| compound | space group | case | method | result |
|---|---|---|---|---|
| TlSrWNbO6 | F-43m | on the lattice of KSrWNbO6 | GGA-PBEsol | density of states within about 0.2 eV of the Fermi level 0.241 states/eV per atom |
| Al2SbAs | R3m | - | GGA-PBE | formation energy -0.29 eV/atom |